Calculated properties

Within r²SCAN, Ga<sub>3</sub>AlN<sub>2</sub>As<sub>2</sub> (space group Pm) (-2% equibiaxial strain in (001)) is found to have a first-shell As bond distance (max.) of 2.450 Å and an out-of-plane strain ε<sub>⊥</sub> for the (001) orientation of 1.182 %.
Ba<sub>2</sub>TiO<sub>3</sub>H (space group Immm) was studied in r²SCAN, where its density of states within about 0.4 eV of the Fermi energy equals 0.320 states/eV per atom, its VRH shear modulus G equals 46.41 GPa, its modulus of elasticity (Hill average) equals 119.7 GPa, its Poisson's ratio (Voigt–Reuss–Hill average) equals 0.289, its speed of sound (longitudinal, polycrystalline) equals 5.207 km/s and its aggregate shear-wave velocity V<sub>S</sub> equals 2.835 km/s.
Ni<sub>2</sub>VPO<sub>7</sub> (space group Cm) (spin-parallel state) was studied in N12 (remark: doubtful: the cell isn't fully relaxed), where its volume per atom equals 10.7 Å³ per atom.
Within GGA-PBEsol, Mn2Pd3 (space group I4/mmm) (spins parallel) is found to have a lattice parameter a of 3.054 Å, a c-axis length of 15.49 Å, a mass per unit volume of 9.868 g/cc and a ⟨d<sub>NN</sub>⟩ of 2.604 Å.
Within rev-vdW-DF2, C2HgN2Se2 (space group C2/m) (at 1 GPa) is found to have a m<sub>h</sub>* (harmonic average over directions) of 0.877 m₀.
W<sub>2</sub>Mo<sub>2</sub>S<sub>5</sub>Te<sub>3</sub> (space group P3m1) (uniaxial strain ε = -1.6% along [11-20]) was studied in GLLB-SC, where its calculated direct gap E<sub>g</sub>,dir equals 0.727 eV.
Within LAK, Ba4CaO5 (space group I4/m) (on the lattice of Sr4CaO5) is found to have a calculated direct gap E<sub>g</sub>,dir of 2.545 eV.
SrSnN2O8 (space group C2/m) was studied in SevenNet-l3i5 (machine-learned potential), where its incompressibility equals 75 GPa.
LaYO3 (space group R-3) (R-3 order with 50% unlike pairs) was studied in r²SCAN, where its volume per atom equals 16.0 Å³ per atom.
NiVCl4I2 (space group C2/m, monoclinic) was studied in rVV10, where its ΔE<sub>f</sub> equals -0.96 eV per atom.
Within HSE06+D3, ZrSn<sub>2</sub>S<sub>4</sub>Se<sub>2</sub> (space group C2/m) (+3% equibiaxial strain in (001)) is found to have a first-shell S bond distance (max.) of 2.622 Å and an out-of-plane strain ε<sub>⊥</sub> for the (001) orientation of -2.029 %.
Within r²SCAN, GeSi<sub>2</sub>C<sub>2</sub>Sn (space group I-4m2) (remark: doubtful: it includes the strain energy of another functional's geometry) is found to have a ΔE<sub>f</sub> of 0.42 eV per atom.